First-principles data

- rubidium gold chloride Rb2AuCl in P4/mmm: BEEF-vdW formation energy -1.25 eV/atom
- cesium rubidium vanadium nitride CsRbV2N4 in F-43m: PET-MAD-S 1.6 (machine-learned potential) formation energy -0.99 eV/atom
- lanthanum cerium nickel oxide LaCeNi2O6 in R32: MS0 (remark: doubtful: the cells may be in different spin or electronic states, so their differences needn't come from the stated change) formation energy -2.44 eV/atom
- Sr-Co-Sn compound SrCo2Sn2 in I4/mmm: r²SCAN formation energy -0.10 eV/atom
- W-Ni compound WNi in Cmcm: PBEsol formation energy -0.01 eV/atom
- Ga2Al3P3Sb2 in R3m: PBEsol formation energy -0.29 eV/atom
- Fe6Al3VSi2 in Cmmm: MACE-MPA-0 (machine-learned potential) formation energy -0.44 eV/atom
- zinc mercury oxide Zn2HgO3 in R-3m: SevenNet-0 (machine-learned potential) formation energy -0.98 eV/atom
- silver copper aluminum oxide AgCu2AlO4 in I-42m: r2SCAN+rVV10 formation energy -1.34 eV/atom
- titanium niobium germanide TiNbGe in P4/nmm: PET-OMAD-S (machine-learned potential) formation energy -0.57 eV/atom
- lanthanum palladium silicide LaPd3Si in P4mm: PBEsol formation energy -0.89 eV/atom
- Sr-Pt-Ga compound SrPtGa3 in I4mm: PBEsol formation energy -0.68 eV/atom
- TiCr3 in Immm: LDA formation energy 0.00 eV/atom
- zirconium molybdenum nitride ZrMoN2 in Pmmn: r²SCAN formation energy -1.09 eV/atom
- La-Ni-Rh compound LaNi3Rh2 in Cmmm: LDA (remark: doubtful: it includes the strain energy of another functional's geometry) formation energy -0.31 eV/atom
- cobalt nickel tungsten phosphide CoNiW2P4 in P-3m1: PBEsol formation energy -0.61 eV/atom
- Nb2Ti2GeSi in P4mm: vdW-DF-cx formation energy -0.60 eV/atom
- PbZn3Se3Te in P3m1: LDA formation energy -0.45 eV/atom
- lutetium zirconium palladium antimonide LuZrPd2Sb2 in P-3m1: r²SCAN formation energy -0.85 eV/atom
- Pb2Ge3 in Imma: PET-OMAD-S (machine-learned potential) formation energy 0.23 eV/atom
- Pb5S4Te in C2/m: optB88-vdW (remark: doubtful: it includes the strain energy of another functional's geometry) formation energy -0.65 eV/atom
- Al2PAs in I-42d: r²SCAN formation energy -0.69 eV/atom
- K2AgF3 in Immm: r²SCAN formation energy -2.32 eV/atom
- V3Ru in Pm-3n: LDA formation energy -0.26 eV/atom